Lu2HfO5 (space group Cmcm) by PET-MAD-S 1.6 (machine-learned potential) => G_VRH 58.16 GPa, modulus of elasticity (Hill average) 154.4 GPa, VRH Poisson's ratio 0.327, vL (polycrystal) 5.149 km/s, polycrystalline transverse sound velocity 2.608 km/s, θD from elastic constants 354.8 K
Sc₂CoRu₂Ir (space group #12) by MACE-MPA-0 (machine-learned potential) => G_VRH 59.99 GPa, modulus of elasticity (Hill average) 162.4 GPa, highest Γ-point phonon frequency of the simulation cell 282.3 1/cm, alloy formation enthalpy from the R3̄m parent compounds Sc₂Ru₃Ir and Sc₂Co₃Ir -3.135 meV per atom, VRH Poisson's ratio 0.354, vL (polycrystal) 5.294 km/s
YAlCl6 (space group C2) by MACE-MPA-0+D3(BJ) (machine-learned potential) => G_VRH 7.82 GPa, modulus of elasticity (Hill average) 19.78 GPa, VRH Poisson's ratio 0.265
Ta₂S₅ (space group #12) by MACE-MPA-0 (machine-learned potential) => G_VRH 14.16 GPa, modulus of elasticity (Hill average) 37.00 GPa, VRH Poisson's ratio 0.306, vL (polycrystal) 3.537 km/s, polycrystalline transverse sound velocity 1.869 km/s, θD from elastic constants 198.9 K